Calculated properties

Experimentally, unstrained F2Mg (P42/mnm) has a band gap of 12.0 eV. GW (G₀W₀@PBE) gives tetragonal F2Mg (uniaxial strain ε = -4.5% along [100]) a theoretical band gap of 11.5 eV.
MACE-MPA-0 (machine-learned potential) predicts that AgH [P6_3mc, no. 186] has an average volume per atom of 11 Å³ per atom.
As measured, HO2Sc (orthorhombic) has a formation enthalpy of -1093.3 kJ/mol (298 K). MACE-MPA-0+D3(BJ) (machine-learned potential) predicts that HO2Sc [Cmc2_1, no. 36] has a ΔHf of -2.8 eV per atom.
EAM (force field) predicts that FeNi4Pd2Pt [P4mm, no. 99] has a bulk elastic modulus of 174 GPa.
PET-OMat-S+D3(BJ) (machine-learned potential) gives CCl2P2Sr2 [C2/m, no. 12] (biaxial ε∥ = -1%, (001) plane) (remark: without LO-TO splitting) an ω_max(Γ) of 1309 cm^-1.
DFT (PBE) predicts that AgAu2Cu [P4/mmm, no. 123] has a ΔHf of -0.1 eV per atom.
DFT (PBEsol) gives L10 NiPd (applied [100]–[001] shear of +2.4%) an electronic density of states near the Fermi level (within about 0.2 eV) of 1.697 states/eV per atom, an average vF of 2.720 10⁵ m/s, a spin polarization ratio near the Fermi energy of -76.45 % and a largest atomic spin magnetic moment of 0.804 μB.
DFT (PBEsol) predicts that BiO6ScSn2 [P4/mmm, no. 123] has a ΔHf of -1.5 eV per atom.